{"formula": "SiH/Bi₂Se₃ bilayer", "xc": "r2SCAN+rVV10", "remark": "unreliable, as it has next to no gap", "dipole-induced potential step at the interface [eV]": -0.044}
{"formula": "PbI₂/Sb₂Te₃ bilayer", "xc": "HSE06 with a spin-orbit shift", "calculated bandgap of the bottom layer [eV]": 0.718, "calculated bandgap of the top layer [eV]": 2.450}
{"formula": "Mg2(SeO3)F2", "sg": "Pnma", "case": "O on F's site, in the growth that favours it most", "xc": "r2SCAN with HSE06 band edges", "formation energy at the VBM for charge state +1 [eV]": -0.19}
{"formula": "tantalum trisulfide", "sg": "#11", "case": "p-type carriers", "xc": "r2SCAN with spin–orbit coupling", "remark": "The undoped crystal's own electrons and holes change the coefficient by 10 μV/K or more up to 10¹⁹ per cm³ at 300 K, up to 10²⁰ at 600 K and up to 10²⁰ at 900 K, and the second set's often at heavier doping and lower temperature too. Those values, of which some even have their sign reversed, hang on the gap, and on giving electrons and holes the same relaxation time. r2SCAN usually makes a gap too narrow. HSE06 gives these bands a gap of 0.49 eV", "peak τ-scaled power factor σS²/τ at 900 K [×10¹⁰ W/(m K² s)]": 29}
{"formula": "intermetallic Ba₆Sr₂Pt", "sg": "#225", "xc": "r²SCAN", "number of electrons outside the atoms per formula unit": 0.10}
{"formula": "La₃GaO (lanthanum gallium oxide)", "sg": "#12", "xc": "r2SCAN+rVV10", "mean Bader charge on lanthanum atoms [e]": 1.01, "mean Bader charge on gallium atoms [e]": -1.62, "mean Bader charge on oxygen atoms [e]": -1.41}
{"formula": "Pt₆AgAuB₂ (platinum silver gold boride)", "sg": "#191", "xc": "r²SCAN", "absolute value of eQV_zz/h at the gold nucleus [MHz]": 75.7, "highest Au NQR frequency [MHz]": 37.9, "V_zz(B) [×10²¹ V/m²]": -0.30, "absolute value of eQV_zz/h at the boron nucleus [MHz]": 0.297, "highest B NQR frequency [MHz]": 0.149}
{"formula": "AgPO3", "sg": "P21/c", "case": "Cd on Ag's site, in the growth that favours it most", "xc": "r2SCAN with HSE06 band edges", "formation energy at the VBM for charge state +1 [eV]": -0.63}
{"formula": "intermetallic Ba₂RhZn", "sg": "#194", "xc": "r2SCAN+rVV10", "Rh–Zn nearest-neighbor distance [Å]": 2.55}
{"formula": "yttrium molybdate", "sg": "#113", "xc": "r²SCAN", "polaron mass for electrons [mₑ]": 5.3}
{"formula": "Aurivillius-phase strontium bismuth tantalate", "sg": "#36", "case": "tungsten dopant on a tantalum site, optimal growth conditions for forming the defect", "xc": "r2SCAN with HSE06 band edges", "remark": "further charges may be stable", "formation energy at the VBM for charge state +1 [eV]": -2.35, "formation energy at the VBM for charge state 0 [eV]": 0.71, "formation energy at the VBM for charge state -1 [eV]": 4.68}
{"formula": "intermetallic Co₂NiPd₆", "sg": "#69", "xc": "r2SCAN with spin–orbit coupling", "orbital contribution to the Co magnetic moment with spins oriented along the a axis [Bohr magnetons]": 0.083, "orbital contribution to the Ni magnetic moment with spins oriented along the a axis [Bohr magnetons]": 0.075}
{"formula": "intermetallic Rh₄Ir", "sg": "#87", "xc": "r²SCAN", "V_zz(Ir) [×10²¹ V/m²]": 0.99, "asymmetry parameter η of the Ir EFG tensor": 0.00, "absolute value of eQV_zz/h at the iridium nucleus [MHz]": 19.5, "highest Ir NQR frequency [MHz]": 9.75}
{"formula": "intermetallic Mn₂RuIr₉", "sg": "#123", "xc": "r2SCAN with spin–orbit coupling", "MCA constant [MJ/m³]": -7.07, "MAE [meV per magnetic atom]": -3.7}
{"formula": "Ir₂ZnGe (iridium zinc germanide)", "sg": "#123", "xc": "r²SCAN", "V_zz(Ir) [×10²¹ V/m²]": -11.8, "asymmetry parameter η of the Ir EFG tensor": 0.13, "absolute value of eQV_zz/h at the iridium nucleus [MHz]": 233, "highest Ir NQR frequency [MHz]": 117}
{"formula": "V₄As₃ (vanadium arsenide)", "sg": "#12", "xc": "r2SCAN with spin–orbit coupling", "MCA constant [MJ/m³]": 0.15, "MAE [meV per magnetic atom]": 0.025}